First-principles data

PBEsol predicts that Rh2Sn3Pb intermetallic in Fmm2 has an average DOS within approximately ±0.2 eV of the Fermi level of 0.417 states/eV per atom, a Hill-averaged shear modulus GH of 51.23 GPa, a Hill-averaged Young's modulus of 134.2 GPa, a polycrystalline Poisson's ratio ν (Hill average) of 0.310, a polycrystalline longitudinal sound velocity of 4.172 km s⁻¹ and a speed of sound (shear waves, polycrystal) of 2.190 km s⁻¹.
r2SCAN predicts that Zr2PdNi3Al2 in P3m1 has a lattice constant a of 4.121 Å, a cell parameter along the c axis of 8.242 Å, a calculated density of 7.110 g/cc and a nearest-neighbor distance averaged over all atoms of 2.516 Å.
rVV10 gives C18H14O2Se2 in P-1 (+1.5% biaxial strain in the (010) plane) a hole conductivity effective mass (directional harmonic mean) of 1.700 m0.
BLYP predicts that Ca2MgPd4Ga3 intermetallic in P-4m2 (remark: doubtful: it includes the strain energy of another functional's geometry) has a heat of formation of -0.75 eV atom⁻¹.